Calculated properties

PET-MAD-S 1.6 (machine-learned potential) predicts that AuCu2Zn (F222) has a volume of 13.5 Å³ per atom. DFT (PBEsol) predicts that Bi4Y3InO12 (P1) has a volume of 14.8 Å³ per atom. SOGGA11 predicts that Ba3SrAu8Al4Sn4 (I4mm, tetragonal) has a volume of 24.6 Å³ per atom. r²SCAN+D3(BJ) predicts that Hf3ZrSe6Te2 (Cm, monoclinic) has a volume of 26.9 Å³ per atom. r²SCAN+D3(BJ) gives LiAlP2S6 (C2/c, monoclinic) a volume of 20.1 Å³ per atom. HSE06 hybrid DFT predicts that Cu2PtNiAl4 (P4/mmm, tetragonal) has a volume of 13.1 Å³ per atom. r²SCAN+D3(BJ) predicts that HfTiSe4 (C2/m, monoclinic) has a volume of 23.5 Å³ per atom. DFT (PBEsol) predicts that TaTiNb2Zn12 (I4/mmm, tetragonal) has a volume of 14.5 Å³ per atom. DFT (PBEsol) gives IrRhAu4Zn10 (Cmmm, orthorhombic) a volume of 14.4 Å³ per atom. DFT (PBEsol) gives HfNbNiSi2 (C2/m, monoclinic) a volume of 14.6 Å³ per atom. r2SCAN meta-GGA predicts that BeMg2TeSeS (Cm, monoclinic) has a volume of 24.0 Å³ per atom. r²SCAN+SOC predicts that WMoIrAg (Pmm2, orthorhombic) has a volume of 15.5 Å³ per atom.